Simulation summary

With GGA-PBEsol, we obtain for a (100)-oriented surface of Gd2CoAl4Ge2 in I4/mmm (8.2 Å film) a surface energy of 1.55 J/m2.

Calculations on the (110) surface of Ca2CdAs2 in Cmc21 (12.4 Å film) with HSE06 hybrid DFT yield a mean distance to the nearest neighbour of 2.750 Å, a distance between the film's outermost nuclei of 11.76 Å and a shortest distance between two atoms of 2.588 Å.

Calculations on Bi substituting for Sn (3-fold site) in Y3Co2Sn3 in P-1 (1 in 12) with HSE06 hybrid DFT yield a density of states within about 0.4 eV of the Fermi level of 0.446 states/eV per atom.

Calculations on a (111) thin film of Ag3ZnIn8 (about 11 Å thick, with Al for the outermost In) with r2SCAN meta-GGA yield a theoretical band gap of 0.00 eV.